DFT results

the Ba3ZnN2O(110) surface (space group P4/mmm, #123) (5.7 Å film) was studied in DFT (PBEsol), where its surface energy equals 0.3 J m⁻².

the Sc2CoSiGe(010) surface (space group C2/m, #12) (5.9 Å film) was studied in hybrid DFT (HSE06) (remark: doubtful: it includes the strain energy of another functional's geometry), where its surface energy equals 2.1 J m⁻².

Within SCAN, the (100) surface of GaAl4Sb5 (space group I-4m2) (8.7 Å film) (remark: doubtful: it includes the strain energy of another functional's geometry) is found to have a surface energy of 0.7 J m⁻².

Within vdW-DF3-opt2, the (10-10) surface of Zr2RuGa3 (space group P63/mmc) (4.5 Å film) (remark: doubtful: it includes the strain energy of another functional's geometry) is found to have a surface energy of 1.7 J m⁻².

Within DFT (PBEsol), the MnAu3(100) surface (space group I4/mmm, #139) (4.0 Å film) is found to have a surface energy of 1.4 J m⁻².

Within WC, the trigonal tellurium(0001) surface (7.9 Å film) (remark: doubtful: it includes the strain energy of another functional's geometry) is found to have a surface energy of 0.7 J m⁻².

the AuCuIn4(101) surface (space group P4/mmm, #123) (7.4 Å film) was studied in DFT (r2SCAN), where its surface energy equals 0.7 J m⁻².

Within hybrid DFT (HSE06), the Ti4Nb4Zn(100) surface (space group I4/mmm, #139) (4.7 Å film) (remark: doubtful: it includes the strain energy of another functional's geometry) is found to have a surface energy of 2.1 J m⁻².

Within HISS, the SrCd2Ge2(100) surface (space group I4/mmm, #139) (4.5 Å film) (remark: doubtful: it includes the strain energy of another functional's geometry) is found to have a surface energy of 0.7 J m⁻².

Within DFT (PBEsol), the Sc6Ru5Ag(001) surface (space group Immm, #71) (6.7 Å film) is found to have a surface energy of 2.2 J m⁻².

the GdPdSb2(101) surface (space group P4/nmm, #129) (8.0 Å film) was studied in optPBE-vdW (remark: doubtful: it includes the strain energy of another functional's geometry), where its surface energy equals 0.8 J m⁻².

Within DFT (PBEsol), the Co5GeSi4(110) surface (space group P4/m, #83) (13.6 Å film) is found to have a surface energy of 1.3 J m⁻².

Within DFT (PBEsol), the NiCu5(010) surface (space group Amm2, #38) (6.3 Å film) is found to have a surface energy of 2.0 J m⁻².

the LaCoZn(10-10) surface (space group P-62m, #189) (12.1 Å film) was studied in DFT (r2SCAN), where its surface energy equals 1.1 J m⁻².

Within WC, the NaCdAs(010) surface (space group Pnma, #62) (8.9 Å film) is found to have a surface energy of 0.6 J m⁻².

The (110) surface of Nb3V (space group Fm-3m) (9.1 Å film) was studied in DFT (LDA) (remark: doubtful: it includes the strain energy of another functional's geometry), where its surface energy equals 2.4 J m⁻².

the TiTaW(11-20) surface (space group P3m1, #156) (4.5 Å film) was studied in SevenNet-0 (machine-learned potential), where its surface energy equals 2.3 J m⁻².

Within HISS, the Sc2CuSe(010) surface (space group Cmcm, #63) (10.5 Å film) (remark: doubtful: it includes the strain energy of another functional's geometry) is found to have a surface energy of 0.3 J m⁻².

The (10-11) surface of SrOs2O6 (space group P-31m) (13.6 Å film) was studied in hybrid DFT (HSE06) (remark: doubtful: it includes the strain energy of another functional's geometry), where its surface energy equals 0.4 J m⁻².

the YAl3O6(100) surface (space group C2/c, #15) (9.6 Å film) was studied in r2SCAN+D3(BJ)-ATM, where its surface energy equals 2.3 J m⁻².

the Ir3Zn7(010) surface (space group C2/m, #12) (7.7 Å film) was studied in SevenNet-l3i5 (machine-learned potential), where its surface energy equals 1.2 J m⁻².

Within r2SCAN+rVV10, the (11-20) surface of Ru4RhNi (space group P3m1) (6.7 Å film) (remark: doubtful: it includes the strain energy of another functional's geometry) is found to have a surface energy of 3.6 J m⁻².

The (100) surface of Mn2Pt5Zn (space group Pbam) (5.4 Å film) was studied in DFT (r2SCAN), where its surface energy equals 2.1 J m⁻².

Within DFT (LDA), the UCuSb2(100) surface (space group P4/nmm, #129) (8.6 Å film) is found to have a surface energy of 1.2 J m⁻².